Calculated properties

isolated Ag atom adsorbed on the basal plane of single-layer 1T-HfS2
functional: r2SCAN+rVV10
remark: this method missed its lab check on metal adatoms; may depend on the cell and k-mesh
adatom binding energy relative to the free atom (negative = bound): -1.482 eV

isolated C adatom on Rh(111)
functional: GGA-PBEsol
remark: not checked against measurements
adatom binding energy relative to the free atom (negative = bound): -7.965 eV

a single Co adatom on Mo(110) with Cu in a quarter of its top layer
functional: RPBE
remark: the same calculation in r2SCAN+rVV10 missed its lab check on metal adatoms; functionals disagree on its spin; the added element's arrangement is assumed
adatom binding energy relative to the free atom (negative = bound): -3.796 eV

isolated Pt atom on F–Si(111) with one F bonded to every outermost Si atom
functional: HSE06+D3(BJ)//r2SCAN+rVV10
remark: the same calculation in r2SCAN+rVV10 missed its lab check on metal adatoms; the adatom is metastable, as it's lower once it enters or rearranges the surface; it lies within the top layers, so is no ordinary adatom; an idealized termination
adatom binding energy relative to the free atom (negative = bound): -4.704 eV

a single Pb adatom on monolayer 1T-SnS2
functional: r2SCAN+rVV10
remark: this method missed its lab check on metal adatoms
adatom binding energy relative to the free atom (negative = bound): -2.257 eV